sodium cadmium aluminum fluoride NaCd2AlF8 [Cmmm]
functional: r2SCAN
energy separation ΔE to the next valence band: 0.12 eV